Crystal & Space group & System & Functional & Result \\
\hline
BaPtO2 & Cmcm & - & r2SCAN & average volume per atom 18.3 Å³ per atom \\
RbBi(SeO4)2 & R-3, rhombohedral & - & r2SCAN & valence-band separation E_v1 − E_v2 0.44 eV \\
C18H18N2O8 & P-1 & - & r2SCAN with spin–orbit coupling & hole-band spin splitting 0.00 meV; k-linear spin-splitting coefficient of the valence band 0.00 eV Å; spin splitting Δ_CB 0.00 meV; conduction-band spin-splitting constant α 0.00 eV Å \\
Cd2GeSe4 & I-42m & - & r2SCAN+rVV10 & enthalpy of formation -0.54 eV atom⁻¹ \\
MgZr5Sb3 & P6_3/mcm, hexagonal & - & r2SCAN & average Bader volume of Mg 8.4 Å³; average Bader volume of Zr 18.6 Å³; average Bader volume of Sb 30.1 Å³ \\
Zr3Ni8Cu & R3m & - & r2SCAN & Im ε_inter at ħω = 0.5 eV 101; Im ε_inter at ħω = 0.75 eV 64; Im ε_inter at ħω = 1 eV 48; Im ε_inter at ħω = 1.25 eV 52; Im ε_inter at ħω = 1.5 eV 44; Im ε_inter at ħω = 2 eV 25 \\
Na2CeUTe4 & P2/m, monoclinic & - & r2SCAN+rVV10 & electron occupation of the 5s subshell per tellurium atom 1.7; occupied Te 5s band center relative to the valence band maximum -11.04 eV; electron occupation of the 5p subshell per tellurium atom 4.7; occupied Te 5p band center relative to the valence band maximum -2.64 eV \\
BaRh2 & Fd-3m & - & r2SCAN & N(E_F) 0.81 per eV per atom \\
BaAuIn3 & I4mm, tetragonal & - & r2SCAN & average volume per atom 27.9 Å³ per atom \\
ZrNbAl2 & P4/mmm, tetragonal & - & r2SCAN & first-neighbor distance r(Al–Al) 2.93 angstrom; minimum zirconium–niobium bond distance d_min 2.93 angstrom \\
CsAg2P6O18 & C2/m, monoclinic & - & r2SCAN & average volume per atom 14.9 Å³ per atom \\
AgC3O5N5 & P21/c & - & HSE06 & calculated band gap E_g 2.68 eV \\
La2Pd3Ga5 & Ibam, orthorhombic & - & r2SCAN & unscreened intraband plasma energy 2.80 eV; lowest unscreened intraband plasma energy over electric-field directions 2.39 eV; ħω of the lowest plasmon 13.21 eV; plasmonic quality factor −ε_1/ε_2 at 633 nm 0.22; percentage of solar radiation absorbed by an opaque slab 41 %; visible light transmittance of a 10 nm film 32 % \\
NaSeBr4 & P-1, triclinic & - & r2SCAN+rVV10 shifted to the HSE06 gap & direct optical absorption onset E_onset at 10 μm⁻¹ 1.09 eV; limiting efficiency of a 0.5-micrometre-thick solar cell based on the direct absorption spectrum 21.5 % \\
Pd6AlSb2 & P-62m, hexagonal & - & r2SCAN & absorption cross section per unit volume of a small sphere in water from 400 to 700 nm 17 μm²/μm³; absorption cross section per unit volume of a small sphere in water from 700 to 1350 nm 4.9 μm²/μm³ \\
BiTiO3Cl & C2/m, monoclinic & - & r2SCAN with spin–orbit coupling & hole-band spin splitting 0.00 meV; k-linear spin-splitting coefficient of the valence band 0.00 eV Å; spin splitting Δ_CB 0.00 meV; conduction-band spin-splitting constant α 0.00 eV Å \\
NaZnScCl6 & P-31c, trigonal & - & r2SCAN+rVV10 shifted to the HSE06 gap & direct optical absorption onset E_onset at 1 μm⁻¹ 5.36 eV; calculated energy difference ΔE (absorption onset minus band gap) 0.03 eV; direct optical absorption onset E_onset at 10 μm⁻¹ 5.45 eV; direct absorption coefficient at 589 nm 0.00 per μm; limiting efficiency of a 0.5-micrometre-thick solar cell based on the direct absorption spectrum 0.0 % \\
Bi2ZnO4 & P42/mbc & - & r2SCAN shifted to the HSE06 gap & direct optical absorption onset E_onset at 1 μm⁻¹ 3.62 eV; calculated energy difference ΔE (absorption onset minus band gap) 0.04 eV; direct optical absorption onset E_onset at 10 μm⁻¹ 4.22 eV; direct absorption coefficient at 589 nm 0.00 per μm; limiting efficiency of a 0.5-micrometre-thick solar cell based on the direct absorption spectrum 0.7 % \\
Mg7Cu2Ga2 & C2/m, monoclinic & - & r2SCAN & mean atoms-in-molecules (AIM) charge on Mg 1.32 e; mean atoms-in-molecules (AIM) charge on Cu -1.81 e; mean atoms-in-molecules (AIM) charge on Ga -2.80 e \\
BaMg4In8 & I4/mmm & - & r2SCAN & dip position in the reflection spectrum 650 nm; R_min at the reflectivity dip 73 % \\
La2RhIrAl4 & Amm2, orthorhombic & 193Ir Mössbauer parameters & r2SCAN & δ(Ir) relative to metallic Ir 1.19 mm/s \\
ZrPdPtZn & I-4m2 & - & r2SCAN & mean imaginary part of the interband dielectric function from 800 to 2500 nm 36 \\
Y2Cu2O5 & C2/m & - & r2SCAN shifted to the HSE06 gap & n (λ = 589 nm, E at 15° to a) 1.95; RI at 589 nm (37° from the c axis) 2.36; refractive index n along [010] at λ = 589 nm 2.91 \\
Sc6AuSb2 & P-62m, hexagonal & - & r2SCAN & electron occupation of the 3d subshell per scandium atom 1.9; occupied Sc 3d band center relative to the Fermi level -1.68 eV; electron occupation of the 5d subshell per gold atom 9.5; occupied Au 5d band center relative to the Fermi level -5.46 eV; electron occupation of the 5s subshell per antimony atom 1.6; occupied Sb 5s band center relative to the Fermi level -10.21 eV \\
BaZnSnS4 & Fdd2, orthorhombic & - & r2SCAN+rVV10 & C11 73.2 GPa; C12 25.5 GPa; C13 22.3 GPa; C22 49.6 GPa; C23 27.5 GPa; C33 78.4 GPa \\
Fr2PbF8 & C2/m, monoclinic & - & r2SCAN & enthalpy of formation -2.09 eV atom⁻¹ \\
CaCu2GeSe4 & I-42m, tetragonal & - & r2SCAN & electronic band gap at the r2SCAN level without SOC 0.98 eV \\
plumboselite (Pb3O2(SeO3)) & - & - & r2SCAN+rVV10 & intralayer electron effective mass 1.1 mₑ; m*_DOS (electrons) 2.4 mₑ; effective conduction band density of states (300 K) 9.3e+19 cm⁻³; E_CB2 − E_CB1 0.01 eV; effective mass of holes 2.0 mₑ; hole effective mass parallel to the layers 4.0 mₑ \\
Li3ZnNb4O12 & P1, triclinic & - & r2SCAN & mean atoms-in-molecules (AIM) charge on Li 0.91 e; mean atoms-in-molecules (AIM) charge on Zn 1.36 e; mean atoms-in-molecules (AIM) charge on Nb 2.80 e; mean atoms-in-molecules (AIM) charge on O -1.28 e \\
Mg7SiN6 & Ibam & - & r2SCAN with spin–orbit coupling & hole-band spin splitting 0.00 meV; k-linear spin-splitting coefficient of the valence band 0.00 eV Å; spin splitting Δ_CB 0.00 meV; conduction-band spin-splitting constant α 0.00 eV Å \\
YRh3Sn2 & P6mm, hexagonal & - & r2SCAN & average Bader volume of Y 17.1 Å³; average Bader volume of Rh 20.3 Å³; average Bader volume of Sn 19.9 Å³ \\
SrCaNi4Ge2 & P-6m2 & - & r2SCAN & absorption cross section per unit volume of a small sphere in water from 400 to 700 nm 28 μm²/μm³; absorption cross section per unit volume of a small sphere in water from 700 to 1350 nm 6.6 μm²/μm³ \\